DFT results

Q: What does HSE06-D3(BJ)//r2SCAN+rVV10 give for the reaction O-H* + Mn(iPr-amd)2 → O-Mn(iPr-amd)* + HiPr-amd (first ligand exchange; iPr-amd = N,N'-diisopropylacetamidinato) on hydroxylated α-cristobalite SiO2(101) with 4.9 single silanols per nm² (1.63 nm² cell) (remark: r2SCAN+rVV10 missed its lab check on barriers; a lower path may exist; a second program differs on some of this step's energies)?
A: The activation energy from the adsorbed state is 0.14 eV, the TS energy vs. separated reactants is -1.21 eV, the barrier for the back reaction of the adsorbed products is 0.55 eV and the energetic span δE, max(Ej − Ei) with state j after state i, desorption included is 0.90 eV.